[PBE] K2HgO2 in I4/mmm, ISPIN = 1: computed smallest direct band-gap energy Eg,dir = 2.19 eV
[r2SCAN+U] CaMn2F6 in I4/mmm: magnetic moment per atom = 0.00 Bohr magnetons per atom